Compound	Space group	System	Theory	Result
RbTa8C4Se8	R3m	(0001) surface	the study of adsorption in BEEF-vdW (on RPBE's structures)	spread of the adsorption energy of O over BEEF-vdW's ensemble 0.13 eV
Mn	I-43m	(110) slab	the study of adsorption in BEEF-vdW (on RPBE's structures)	spread of the adsorption energy of O over BEEF-vdW's ensemble 0.30 eV
Hf2Si3S	Cmcm	(010) surface, slab: large	the study of adsorption in BEEF-vdW (on RPBE's structures)	spread of the adsorption energy of O over BEEF-vdW's ensemble 0.31 eV
1T-MnSe2	-	(0001) slab, slab: large	the study of adsorption in BEEF-vdW (on RPBE's structures)	spread of the adsorption energy of O over BEEF-vdW's ensemble 0.17 eV; spread of the adsorption energy of OOH over BEEF-vdW's ensemble 0.23 eV; spread of the adsorption energy of O less that of OOH over BEEF-vdW's ensemble 0.20 eV